[DFT (r2SCAN)] Ga3 Sc2 Zr1 in No. 65: partial DOS of Sc 3d states at E_F per eV and Sc atom = 0.82, partial DOS of Zr 4d states at E_F per eV and Zr atom = 1.05, partial DOS of Ga 4s states at E_F per eV and Ga atom = 0.061, partial DOS of Ga 4p states at E_F per eV and Ga atom = 0.19
[DFT (r2SCAN)] Rh1 Sc1 Sn1 in No. 189: partial DOS of Sc 3d states at E_F per eV and Sc atom = 0.49, partial DOS of Rh 4d states at E_F per eV and Rh atom = 0.52, partial DOS of Sn 5s states at E_F per eV and Sn atom = 0.015, partial DOS of Sn 5p states at E_F per eV and Sn atom = 0.44
[DFT (r2SCAN)] TaPd2Pt in I4/mmm: partial DOS of Ta 5d states at E_F per eV and Ta atom = 0.71, partial DOS of Pd 4d states at E_F per eV and Pd atom = 0.13, partial DOS of Pt 5d states at E_F per eV and Pt atom = 0.20
[DFT (r2SCAN)] Ag2 Nb3 S6 Te1 in No. 38: partial DOS of Ag 4d states at E_F per eV and Ag atom = 0.043, partial DOS of Nb 4d states at E_F per eV and Nb atom = 0.88, partial DOS of Te 5s states at E_F per eV and Te atom = 0.045, partial DOS of Te 5p states at E_F per eV and Te atom = 0.23, partial DOS of S 3p states at E_F per eV and S atom = 0.11
[DFT (r2SCAN)] CuPdPtSe4 in Imma: partial DOS of Cu 3d states at E_F per eV and Cu atom = 0.13, partial DOS of Pd 4d states at E_F per eV and Pd atom = 0.73, partial DOS of Pt 5d states at E_F per eV and Pt atom = 0.40, partial DOS of Se 4p states at E_F per eV and Se atom = 0.40
[DFT (r2SCAN)] Au1 Ca2 Pt1 in No. 11: partial DOS of Ca 3d states at E_F per eV and Ca atom = 0.24, partial DOS of Pt 5d states at E_F per eV and Pt atom = 0.10, partial DOS of Au 5d states at E_F per eV and Au atom = 0.030
[DFT (r2SCAN)] P1 S3 Sc8 Se3 in No. 166: partial DOS of Sc 3d states at E_F per eV and Sc atom = 0.75, partial DOS of P 3p states at E_F per eV and P atom = 0.024, partial DOS of Se 4p states at E_F per eV and Se atom = 0.071, partial DOS of S 3p states at E_F per eV and S atom = 0.041
[DFT (r2SCAN)] Ba2 Ga3 Sr2 in No. 12: partial DOS of Ba 5d states at E_F per eV and Ba atom = 0.58, partial DOS of Sr 4d states at E_F per eV and Sr atom = 0.37, partial DOS of Ga 4s states at E_F per eV and Ga atom = 0.032, partial DOS of Ga 4p states at E_F per eV and Ga atom = 0.60
[DFT (r2SCAN)] Al3 Mn1 Ti4 in No. 123: partial DOS of Ti 3d states at E_F per eV and Ti atom = 1.18, partial DOS of Mn 3d states at E_F per eV and Mn atom = 0.31, partial DOS of Al 3p states at E_F per eV and Al atom = 0.20
[r2SCAN+rVV10] MgSc6Te8 in Fm-3m: partial DOS of Sc 3d states at E_F per eV and Sc atom = 0.86, partial DOS of Te 5s states at E_F per eV and Te atom = 0.004, partial DOS of Te 5p states at E_F per eV and Te atom = 0.050
[DFT (r2SCAN)] Ga9 Hf1 Sc2 in No. 123: partial DOS of Sc 3d states at E_F per eV and Sc atom = 0.45, partial DOS of Hf 5d states at E_F per eV and Hf atom = 0.50, partial DOS of Ga 4s states at E_F per eV and Ga atom = 0.10, partial DOS of Ga 4p states at E_F per eV and Ga atom = 0.20
[r2SCAN+rVV10] Bi1 In2 in No. 194: partial DOS of In 5s states at E_F per eV and In atom = 0.12, partial DOS of In 5p states at E_F per eV and In atom = 0.30, partial DOS of Bi 6s states at E_F per eV and Bi atom = 0.049, partial DOS of Bi 6p states at E_F per eV and Bi atom = 0.34
[DFT (r2SCAN)] Ir2 Sb1 Y5 in No. 140: partial DOS of Y 4d states at E_F per eV and Y atom = 0.91, partial DOS of Ir 5d states at E_F per eV and Ir atom = 0.33, partial DOS of Sb 5s states at E_F per eV and Sb atom = 0.013, partial DOS of Sb 5p states at E_F per eV and Sb atom = 0.17
[DFT (r2SCAN)] Ca3 Pd1 Si3 in No. 12: partial DOS of Ca 3d states at E_F per eV and Ca atom = 0.24, partial DOS of Pd 4d states at E_F per eV and Pd atom = 0.26, partial DOS of Si 3p states at E_F per eV and Si atom = 0.34
[DFT (r2SCAN)] In1 Sc1 Zr2 in No. 139: partial DOS of Sc 3d states at E_F per eV and Sc atom = 0.47, partial DOS of Zr 4d states at E_F per eV and Zr atom = 0.92, partial DOS of In 5s states at E_F per eV and In atom = 0.020, partial DOS of In 5p states at E_F per eV and In atom = 0.35
[DFT (r2SCAN)] In6 Sc5 in No. 71: partial DOS of Sc 3d states at E_F per eV and Sc atom = 0.97, partial DOS of In 5s states at E_F per eV and In atom = 0.030, partial DOS of In 5p states at E_F per eV and In atom = 0.23
[DFT (r2SCAN)] C1 Co6 Zr2 in No. 225: partial DOS of Zr 4d states at E_F per eV and Zr atom = 0.031, partial DOS of Co 3d states at E_F per eV and Co atom = 0.39, partial DOS of C 2p states at E_F per eV and C atom = 0.069
[DFT (r2SCAN)] Hf1 N2 Y1 in No. 166: partial DOS of Y 4d states at E_F per eV and Y atom = 0.32, partial DOS of Hf 5d states at E_F per eV and Hf atom = 0.35, partial DOS of N 2p states at E_F per eV and N atom = 0.073
[DFT (r2SCAN)] B4 Mn1 V1 W2 in No. 25: partial DOS of V 3d states at E_F per eV and V atom = 0.82, partial DOS of W 5d states at E_F per eV and W atom = 0.48, partial DOS of Mn 3d states at E_F per eV and Mn atom = 0.52, partial DOS of B 2p states at E_F per eV and B atom = 0.066
[DFT (r2SCAN)] Ru3 Yb1 Zr2 in No. 123: partial DOS of Yb 5d states at E_F per eV and Yb atom = 0.36, partial DOS of Yb 4f states at E_F per eV and Yb atom = 2.64, partial DOS of Zr 4d states at E_F per eV and Zr atom = 0.23, partial DOS of Ru 4d states at E_F per eV and Ru atom = 0.32
[r2SCAN+rVV10] Al2 Ba2 La1 Sb4 in No. 12: partial DOS of Ba 5d states at E_F per eV and Ba atom = 0.60, partial DOS of La 5d states at E_F per eV and La atom = 1.10, partial DOS of La 4f states at E_F per eV and La atom = 0.064, partial DOS of Al 3p states at E_F per eV and Al atom = 0.19, partial DOS of Sb 5s states at E_F per eV and Sb atom = 0.016, partial DOS of Sb 5p states at E_F per eV and Sb atom = 0.091
[DFT (r2SCAN)] Ag2 Ge2 La1 Sr1 in No. 164: partial DOS of Sr 4d states at E_F per eV and Sr atom = 0.32, partial DOS of La 5d states at E_F per eV and La atom = 0.48, partial DOS of La 4f states at E_F per eV and La atom = 0.11, partial DOS of Ag 4d states at E_F per eV and Ag atom = 0.10, partial DOS of Ge 4s states at E_F per eV and Ge atom = 0.011, partial DOS of Ge 4p states at E_F per eV and Ge atom = 0.88
[r2SCAN+rVV10] Ba4 Bi5 Ge2 in No. 10: partial DOS of Ba 5d states at E_F per eV and Ba atom = 0.27, partial DOS of Ge 4s states at E_F per eV and Ge atom = 0.087, partial DOS of Ge 4p states at E_F per eV and Ge atom = 0.39, partial DOS of Bi 6s states at E_F per eV and Bi atom = 0.032, partial DOS of Bi 6p states at E_F per eV and Bi atom = 0.47
[r2SCAN+rVV10] Rb3Ce2PaS6 in C2/m: partial DOS of Ce 5d states at E_F per eV and Ce atom = 0.72, partial DOS of Ce 4f states at E_F per eV and Ce atom = 0.97, partial DOS of Pa 6d states at E_F per eV and Pa atom = 0.61, partial DOS of Pa 5f states at E_F per eV and Pa atom = 2.00, partial DOS of S 3p states at E_F per eV and S atom = 0.046